| Crystal | Symmetry | Theory | Remark | ΔE$_f$ [eV per atom] |
|---|---|---|---|---|
| Ti2TaWN2 | P4mm | r2SCAN | - | -0.62 |
| AuCu4 | I4/mmm | HSE06 | - | -0.01 |
| Bi$_3$SbSe$_3$Te$_3$ | R3m, #160 | optB86b-vdW | doubtful: it includes the strain energy of another functional's geometry | -0.28 |
| MgCd$_2$PbSSe$_3$ | Pm, #6 | HSE06 | - | -0.81 |
| LaYZn2In2 | P-3m1 | r2SCAN | - | -0.58 |
| Sn$_2$GaO | R3m, #160 | HSE06 | - | -0.27 |
| ScLaSi$_2$ | Amm2, #38 | PBEsol | - | -0.73 |
| MgCd$_3$O$_4$ | I4/mmm, #139 | PBEsol | - | -1.46 |
| Fe$_6$Ni$_3$SiGe$_2$ | Imm2, #44 | PBEsol | - | -0.21 |
| Ag2CuAsSe4 | I-4 | PBEsol | - | -0.06 |
| AgAlCl4 | I-4 | PET-OMAD-S+D3(BJ) (machine-learned potential) | doubtful: it relaxed to a cell whose proportions differ from the given one's by over 8% | -1.21 |
| Lu2PbBr2 | R-3m | rVV10 | - | -1.20 |
| YScAl2N4 | R3m | LDA | doubtful: it includes the strain energy of another functional's geometry | -1.73 |
| MgGa$_2$Se$_4$ | P$\bar{4}$2m, #111 | LDA | - | -0.75 |
| Sr2InSbO6 | C2/m | PBEsol | - | -2.28 |
| Zr5NbC2N4 | P-6m2 | HSE06 | doubtful: it includes the strain energy of another functional's geometry | -1.37 |
| TiMoSSe3 | P3m1 | LDA | - | -0.95 |
| Au$_2$MnZrSe$_4$ | Fmm2, #42 | PET-OMat-S+D3(BJ) (machine-learned potential) | - | -0.39 |
| Y$_2$C electride | - | r2SCAN | - | -0.48 |
| Nb2GaC | R-3m | HSE06 | doubtful: it includes the strain energy of another functional's geometry | -0.59 |
| GaAl$_5$P$_5$Sb | P3m1, #156 | LDA | - | -0.49 |
| PrAlO3 | R-3c | PBEsol | - | -3.36 |
| Cu$_2$Al$_2$S$_3$Te | C2, #5 | PBEsol | - | -0.67 |
| tetragonal BeAg₂TiO₄ (beryllium silver titanium oxide) | I4̄2m, No. 121 | r2SCAN | - | -1.94 |
| Sn$_2$InN | R$\bar{3}$m, #166 | r2SCAN+SOC | - | 0.35 |
| In2GaAlAs4 | I-4 | r2SCAN+SOC | doubtful: it includes the strain energy of another functional's geometry | -0.47 |
| ScGaAl$_2$N$_4$ | Pm, #6 | mBEEF | - | -1.36 |
| Pb2SnBr6 | R-3m | rVV10 | - | -1.14 |
| AgBGeO$_4$ | I$\bar{4}$, #82 | PBEsol | - | -1.55 |
| CdZn$_3$Se$_4$ | Pmm2, #25 | r2SCAN | - | -0.82 |
| W$_4$TaN$_5$ | P$\bar{6}$m2, #187 | r2SCAN-L | - | -0.38 |
| HfTa$_2$V$_3$N$_6$ | P$\bar{6}$m2, #187 | PBEsol | - | -1.28 |